First-principles data

PBE0-D3(BJ)//ωB97X-D3(BJ) run on gas-phase DEA reaction H3PO3 + e⁻ → HOPHO2 + H⁻, parent molecule: phosphonic acid (remark: not checked against measurements) finished: thermochemical threshold at 0 K = 4.06 eV
HSE06 on r²SCAN geometries run on amorphous InGaZnO4 of low density (5.53 g/cm³), interstitial H (charge 0; with a neutral H atom or a hole on O) (remark: not checked against measurements; a learned potential made the glass; such forms are almost never the stable ones; most sites ionize in HSE06) finished: σ of the entire EPR pattern (In, Ga and H hfs), avg. of 10 sites = 19.3 mT, smallest overall electron spin resonance rms line width due to In, Ga and H hyperfine structure among 10 sites = 12.2 mT, σ of the entire EPR pattern (In, Ga and H hfs), max of 10 sites = 32.8 mT, site-to-site scatter (1σ, 10 sites) in the standard deviation of the entire EPR pattern arising from In, Ga and H hyperfine interactions = 6.5 mT
PBEsol ΔSCF on r²SCAN+rVV10 geometries run on clean NiSi(010) surface (indexed in Pnma with b as the shortest axis), N atom (bonded to 2 H, and to Si of the surface) of intact adsorbed NH2, coverage 0.89 × 10¹⁴ cm⁻² (remark: not checked against measurements; the thin slab distorts; the surface is metastable, as it has a lower form) finished: ΔE_B(N 1s) relative to N bound to 3 H in NH3(g), with the adsorbate-free work function φ added to the Fermi-referenced E_B = -2.84 eV
LDA on r²SCAN+rVV10 geometries run on free-standing (101) slab of polar orthorhombic (Pca21) HfO2 with 8 cation layers, polar axis along c, 3 O per surface replaced by 2 F each, per 36 Å² cell (remark: not checked against measurements; it may have no barrier to the lower form; only metastable) finished: vacuum level step across the film (positive-polarization side minus negative-polarization side) = -1.45 eV
r²SCAN+rVV10 run on Pd(110) slab, initially bare, with Cl surface coverage of 9.3 atoms per square nanometre, 0.86 nm^2 surface supercell (remark: a rebuilt layer, which a real surface needn't reach; from a provisional projection; its electronic state is in doubt; r2SCAN+rVV10's magnetism here may be an artefact) finished: ICOHP_avg,before of retained Pd–Pd back bonds for surface Pd that ends up bonded to 1 added Cl = -0.90 eV, average back-bond ICOHP to Pd after surface modification (unbroken bonds, surface Pd with 1 added Cl) = -0.87 eV
LAK on r²SCAN geometries run on amorphous Ga-Zn-O with Ga:Zn = 5:1, O atom (bonded to 3 Ga; 3.55 Å from the defect) at an O vacancy holding one H (charge +1; as H on metal; the missing O was bonded to 3 Ga; nearest metals Ga at 1.8 Å, Ga at 2.2 Å, Ga at 2.4 Å, Ga at 3.3 Å and Ga at 3.5 Å) (remark: such values missed their lab check; a learned potential made the glass) finished: nuclear quadrupole coupling constant C_Q of ¹⁷O = 5.24 MHz
DFT (r2SCAN) run on 2H-WSe2 (space group P63/mmc), N on Se's site, 2H polytype, at the measured lattice, charge -1 (remark: such values missed their lab check, which had only other elements) finished: W 4f binding-energy shift from the defect-free crystal in the initial-state approximation (average of 3 atoms 2.0 Å from the defect center) = -0.32 eV, initial-state Se 3d BE shift vs. pristine bulk (one atom, 2.9 Å from defect center) = -0.49 eV, Se 3d binding-energy shift from the defect-free crystal in the initial-state approximation (average of 6 atoms 3.3 Å from the defect center) = -0.43 eV, W 4f binding-energy shift from the defect-free crystal in the initial-state approximation (average of 3 atoms 3.9 Å from the defect center) = -0.33 eV, Se 3d binding-energy shift from the defect-free crystal in the initial-state approximation (average of 3 atoms 4.2 Å from the defect center) = -0.38 eV
HSE06-D3(BJ)//r²SCAN+rVV10 run on hydroxylated wurtzite ZnO(0001), with 5.6 bridging OH per nm², reaction O-ZnEt* + O3 → O-Zn(CH2CH2-OOOH)* (oxidant's insertion; following O-H* + ZnEt2 → O-ZnEt* + C2H6; the grafted Zn is bonded to one O and one OH of the surface), 1.08 nm² cell (remark: not checked against measurements; a higher saddle may lie on the way; a spin crossing wasn't calculated; one determinant describes ozone poorly; the polar slab has an unscreened field) finished: apparent activation energy (TS relative to the separated reactants) = -0.17 eV, backward reaction barrier = 2.20 eV
DFT (r2SCAN) run on molecular O2 trapped interstitially in an amorphous In/Ga/Zn oxide, In:Ga:Zn = 1:1:2, cavity-adjacent position occupied in the 0 charge state by spin-triplet O2, both O atoms uncoordinated by metal (remark: a learned potential made the glass; not checked against measurements, and a related check on crystals missed; one site in one model) finished: (2−/0) charge transition level below the CBM = 0.36 eV, (−/0) charge transition level below the CBM = 0.68 eV, (2−/−) charge transition level below the CBM = 0.04 eV
HSE06 ΔSCF on r²SCAN+rVV10 geometries run on Si(100)-(2×1), with one OH and one H on each dimer, and every OH on the same side of the row, O atom (in C7H6O; bonded to C, and to Si of the surface) of reacted benzaldehyde (inserted into a surface Si-Si bond), coverage 0.85 per nm² (remark: not checked against measurements; other products may be lower) finished: core-level O 1s binding-energy shift (relative to O bonded to C in gaseous benzaldehyde) = -1.28 eV
RPBE ΔSCF on r²SCAN+rVV10 geometries run on clean C54 TiSi2(001) surface, surface Ti atom (bonded to 8 Si, and to Cl of the adsorbate; 0.1 Å above the adsorbate-free surface's top heavy atom) beside intact adsorbed HfCl4, coverage 0.64 × 10¹⁴ cm⁻² (remark: its lab check passed, but had no case like this; the thin slab distorts; the surface is metastable, as it has a lower form; partly dissociated, with a bond stretched by over 18%; its calibration, in a metal, may not carry over) finished: binding energy E_b of the titanium 2p3/2 level with respect to the Fermi energy after calibration to one experimental line = 454.09 eV
DFT (r2SCAN) run on a-In-Zn-O (In:Zn = 2:1) containing an H_i defect, -1 charge, hydroxyl H on an O linked to In at 2.07, 2.09 Å, next O at 1.57 Å from H (remark: a learned potential made the glass; this method's wavenumbers just missed their lab check) finished: harmonic wavenumber of the O–H stretching mode = 2920 cm⁻¹, d_O-H = 1.002 Å, net Bader charge of H = 0.61 e
transition-state theory with Eckart tunneling on ωB97M-V//ωB97X-D3(BJ) run on the gas-phase silylation TiCl4 + SiHCl3 → Ti(SiCl3)Cl3 + HCl (remark: not checked against measurements) finished: log10 P_rxn (per collision, T = 100 °C, high-pressure limit) = -33.3, log10 P_rxn (per collision, T = 200 °C, high-pressure limit) = -27.2, log10 P_rxn (per collision, T = 300 °C, high-pressure limit) = -23.3, log10 P_rxn (per collision, T = 400 °C, high-pressure limit) = -20.4
rev-vdW-DF2 run on CO adsorbed on Al-terminated θ-CuAl2(001) precovered with 10.9 O per nm², 1.46 nm² cell (remark: the surface itself rearranges; the layer rearranges into a higher form than its reference, and a lower one may exist; an adsorbed state may be short-lived; the layer has a lower arrangement that the search missed; may include a further rebuilding of the surface) finished: Bader charge on the adsorbate (net) = -2.26 e, adsorption-induced work function change = -0.09 eV, largest harmonic frequency of the adsorbed species = 994 cm⁻¹
HSE06 on r²SCAN+rVV10 geometries run on wurtzite ZnO with Mg on 25% of the cation sites, stress-free, one quasi-random Zn36Mg12O48 cell, lowest unconstrained path found for polarization reversal in 48 formula units finished: computed band gap (at the transition state) = 3.17 eV
LDA on rescaled PBEsol geometries run on RuAl (space group Pm-3m), step along [1-10] on the (110) surface, unreconstructed, one layer high, from the vicinal (2 2 -1) surface with terraces 6.0 Å wide, lowest-energy edge termination in PBEsol at midway chemical potentials, whose least coordinated atom is Al with 7 neighbours, with 0.5 more Al atoms per period than the crystal and its terraces would have (remark: the same calculation in r2SCAN+rVV10 missed its lab check) finished: E_step per period (μ halfway between the pure-element limits) = 150 meV, E_step per unit length (μ midway between the pure-element limits) = 35.8 meV/Å, E_step per period (Ru-rich, μ_Ru = μ of pure Ru) = 464 meV, E_step per period (Al-rich, μ_Al = μ of pure Al) = -164 meV